We ran r²SCAN with spin–orbit coupling on FrAtCl2 (R-3m) and found that its SOC-induced valence-band spin splitting is 0.00 meV, its valence-band linear Rashba/Dresselhaus spin-splitting coefficient is 0.00 eV Å, its spin-splitting energy ΔE (CB) is 0.00 meV and its spin-splitting coefficient α_CB is 0.00 eV Å.

We ran r²SCAN with spin–orbit coupling on Li2ZnGeBr6 (P1) and found that its SOC-induced valence-band spin splitting is 26 meV and its spin-splitting energy ΔE (CB) is 31 meV.

We ran r²SCAN with spin–orbit coupling on SrAu2Br8 (I422) and found that its SOC-induced valence-band spin splitting is 0.00 meV and its spin-splitting energy ΔE (CB) is 0.00 meV.

When LiAuO2 (I4_122) is calculated with r²SCAN with spin–orbit coupling, the SOC-induced valence-band spin splitting is 140 meV and the spin-splitting energy ΔE (CB) is 220 meV.

We ran r²SCAN with spin–orbit coupling on Ge3Te2Se (C2/m) and found that its SOC-induced valence-band spin splitting is 0.00 meV, its valence-band linear Rashba/Dresselhaus spin-splitting coefficient is 0.00 eV Å, its spin-splitting energy ΔE (CB) is 0.00 meV and its spin-splitting coefficient α_CB is 0.00 eV Å.

We ran r²SCAN with spin–orbit coupling on Tl2TiCl6 (Fm-3m) and found that its SOC-induced valence-band spin splitting is 0.00 meV, its valence-band linear Rashba/Dresselhaus spin-splitting coefficient is 0.00 eV Å, its CB split-off energy is 0.019 eV, its spin-splitting energy ΔE (CB) is 0.00 meV and its spin-splitting coefficient α_CB is 0.00 eV Å.

When C9H14N2O2S2 (P-1) is calculated with r²SCAN with spin–orbit coupling, the SOC-induced valence-band spin splitting is 0.00 meV, the valence-band linear Rashba/Dresselhaus spin-splitting coefficient is 0.00 eV Å, the spin-splitting energy ΔE (CB) is 0.00 meV and the spin-splitting coefficient α_CB is 0.00 eV Å.

We ran r²SCAN with spin–orbit coupling on LaBr2Cl (P2_1/m) and found that its SOC-induced valence-band spin splitting is 0.00 meV, its valence-band linear Rashba/Dresselhaus spin-splitting coefficient is 0.00 eV Å, its spin-splitting energy ΔE (CB) is 0.00 meV and its spin-splitting coefficient α_CB is 0.00 eV Å.

When BiMgSe2I (C2/m) is calculated with r²SCAN with spin–orbit coupling, the SOC-induced valence-band spin splitting is 0.00 meV, the valence-band linear Rashba/Dresselhaus spin-splitting coefficient is 0.00 eV Å, the spin-splitting energy ΔE (CB) is 0.00 meV and the spin-splitting coefficient α_CB is 0.00 eV Å.

We ran r²SCAN with spin–orbit coupling on GaSbO3 (R-3) and found that its SOC-induced valence-band spin splitting is 0.00 meV, its valence-band linear Rashba/Dresselhaus spin-splitting coefficient is 0.00 eV Å, its spin-splitting energy ΔE (CB) is 0.00 meV and its spin-splitting coefficient α_CB is 0.00 eV Å.

We ran r²SCAN with spin–orbit coupling on BaTeF (C2/m) and found that its SOC-induced valence-band spin splitting is 0.00 meV, its valence-band linear Rashba/Dresselhaus spin-splitting coefficient is 0.00 eV Å, its spin-splitting energy ΔE (CB) is 0.00 meV and its spin-splitting coefficient α_CB is 0.00 eV Å.

When KBiHgS3 (P2_1/m) is calculated with r²SCAN with spin–orbit coupling, the SOC-induced valence-band spin splitting is 0.00 meV, the valence-band linear Rashba/Dresselhaus spin-splitting coefficient is 0.00 eV Å, the spin-splitting energy ΔE (CB) is 0.00 meV and the spin-splitting coefficient α_CB is 0.00 eV Å.

When AcCdIO6 (P312) is calculated with r²SCAN with spin–orbit coupling, the SOC-induced valence-band spin splitting is 54 meV and the spin-splitting energy ΔE (CB) is 0.00 meV.

We ran r²SCAN with spin–orbit coupling on Cs3CaCd2Br9 (P-3m1) and found that its SOC-induced valence-band spin splitting is 0.00 meV, its valence-band linear Rashba/Dresselhaus spin-splitting coefficient is 0.00 eV Å, its spin-splitting energy ΔE (CB) is 0.00 meV and its spin-splitting coefficient α_CB is 0.00 eV Å.

We ran r²SCAN with spin–orbit coupling on Ac2MgN2I2 (I4/mmm) and found that its SOC-induced valence-band spin splitting is 0.00 meV, its valence-band linear Rashba/Dresselhaus spin-splitting coefficient is 0.00 eV Å, its spin-splitting energy ΔE (CB) is 0.00 meV and its spin-splitting coefficient α_CB is 0.00 eV Å.

We ran r²SCAN with spin–orbit coupling on Ca3Bi2 (P-3m1) and found that its SOC-induced valence-band spin splitting is 0.00 meV, its valence-band linear Rashba/Dresselhaus spin-splitting coefficient is 0.00 eV Å, its spin-splitting energy ΔE (CB) is 0.00 meV and its spin-splitting coefficient α_CB is 0.00 eV Å.